Computed values

Crystal & Symmetry & Case & Method & Result \\
\hline
ZnGeTe$_2$ & P3m1 & hydrogen at an interstitial site (H$_{i}$) & r²SCAN+rVV10, against HSE06's band edges & donor ionization energy 0.67 eV; acceptor ionization energy 0.80 eV; depth of the deepest CTL from the closest band edge 0.67 eV; formation energy of interstitial H⁺ with the Fermi level at the valence band maximum 0.96 eV \\
LaLuSe$_3$ & Pnma & - & r²SCAN+rVV10 & formation energy -2.24 eV per atom \\